{"compound": "silver manganese telluride Ag4MnTe4", "space_group": "I-42m, #121", "method": "r2SCAN+rVV10", "formation enthalpy [eV/atom]": -0.08}
{"compound": "Ta2Nb6Mo", "space_group": "P-1", "method": "DFT (r2SCAN)", "formation enthalpy [eV/atom]": -0.02}
{"compound": "palladium platinum antimonide PdPt5Sb2", "space_group": "Pbam, #55", "method": "DFT (r2SCAN)", "formation enthalpy [eV/atom]": -0.19}
{"compound": "barium gallium iridium oxide Ba4GaIr2O10", "space_group": "Cmc2_1, #36", "method": "DFT (r2SCAN)", "formation enthalpy [eV/atom]": -2.14}
{"compound": "SiB6", "space_group": "R-3m", "method": "DFT (r2SCAN)", "formation enthalpy [eV/atom]": 0.05, "measured": "SiB6 (phase not stated): formation enthalpy = -117 kJ/mol"}
{"compound": "intermetallic Sr2Rh3IrGa4", "space_group": "P-4m2, #115", "method": "DFT (r2SCAN)", "formation enthalpy [eV/atom]": -0.70}
{"compound": "lithium barium neptunium sulfide Li2Ba2NpS5", "space_group": "C2/m, #12", "method": "DFT (r2SCAN)", "formation enthalpy [eV/atom]": -2.06}
{"compound": "Cu3Mg3(AsO4)4", "space_group": "P21/c", "method": "r2SCAN+U", "formation enthalpy [eV/atom]": -1.74}
{"compound": "LuGaF6", "space_group": "Fm-3m", "method": "DFT (r2SCAN)", "formation enthalpy [eV/atom]": -3.62}
{"compound": "C11H17N5O", "space_group": "P-1, #2", "method": "r2SCAN+rVV10", "formation enthalpy [eV/atom]": -0.13}
{"compound": "Ba2GaAsO", "space_group": "P2_1/m, #11", "method": "r2SCAN+rVV10", "formation enthalpy [eV/atom]": -1.68}
{"compound": "barium nickel silver phosphide BaNiAgP", "space_group": "P4/nmm, #129", "method": "DFT (r2SCAN)", "formation enthalpy [eV/atom]": -0.64}
{"compound": "LiSr4Ag3", "space_group": "Pmm2", "method": "DFT (r2SCAN)", "formation enthalpy [eV/atom]": -0.21}
{"compound": "potassium silver plutonium sulfide K2Ag2PuS4", "space_group": "C2/m, #12", "method": "DFT (r2SCAN)", "formation enthalpy [eV/atom]": -1.23}
{"compound": "Cu6AuZn5", "space_group": "Immm", "method": "DFT (r2SCAN)", "formation enthalpy [eV/atom]": -0.11}
{"compound": "thallium uranium neptunium selenide Tl3U2NpSe6", "space_group": "C2/m, #12", "method": "r2SCAN+rVV10", "formation enthalpy [eV/atom]": -1.25}
{"compound": "Ho5Tl3", "space_group": "I4/mcm", "method": "DFT (r2SCAN)", "formation enthalpy [eV/atom]": -0.42}
{"compound": "intermetallic HfPd9Al2", "space_group": "P4/mmm, #123", "method": "DFT (r2SCAN)", "formation enthalpy [eV/atom]": -0.71}
{"compound": "EuNiSbH", "space_group": "P3m1, #156", "method": "DFT (r2SCAN)", "formation enthalpy [eV/atom]": -0.71}
{"compound": "LaZn2Ge2", "space_group": "I4/mmm", "method": "DFT (r2SCAN)", "formation enthalpy [eV/atom]": -0.48}
{"compound": "Hf2TaNbC4", "space_group": "P2/m", "method": "DFT (r2SCAN)", "formation enthalpy [eV/atom]": -0.91}
{"compound": "francium lithium hafnium telluride Fr2Li2HfTe4", "space_group": "C222, #21", "method": "r2SCAN+rVV10", "formation enthalpy [eV/atom]": -1.20}
{"compound": "rubidium neptunium vanadium bromide RbNpVBr6", "space_group": "P-31c, #163", "method": "r2SCAN+U", "formation enthalpy [eV/atom]": -1.71}
{"compound": "VAsTe", "space_group": "Immm, #71", "method": "DFT (r2SCAN)", "formation enthalpy [eV/atom]": -0.34}
{"compound": "gadolinium platinum silicide GdPtSi", "space_group": "I4_1md, #109", "method": "DFT (r2SCAN)", "formation enthalpy [eV/atom]": -1.23}
{"compound": "Na2TlMoF6", "space_group": "P21/c", "method": "r2SCAN+U", "formation enthalpy [eV/atom]": -2.71}
{"compound": "maghrebite (MgAl2(AsO4)2(OH)2·8H2O)", "method": "DFT (r2SCAN)", "formation enthalpy [eV/atom]": -1.50}
{"compound": "rubidium potassium manganese sulfide RbK2MnS4", "space_group": "I-42m, #121", "method": "r2SCAN+rVV10", "formation enthalpy [eV/atom]": -1.03}
{"compound": "cesium neptunium tantalum oxide CsNpTaO6", "space_group": "Imma, #74", "method": "r2SCAN+U", "formation enthalpy [eV/atom]": -2.97}
{"compound": "intermetallic La2PdCu6Al3", "space_group": "P2/m, #10", "method": "DFT (r2SCAN)", "formation enthalpy [eV/atom]": -0.42}
{"compound": "rubidium potassium thallium iodide RbKTl2I8", "space_group": "I-4, #82", "method": "r2SCAN+rVV10", "formation enthalpy [eV/atom]": -0.79}
{"compound": "intermetallic Zr3MoRh2", "space_group": "P-3m1, #164", "method": "DFT (r2SCAN)", "formation enthalpy [eV/atom]": -0.60}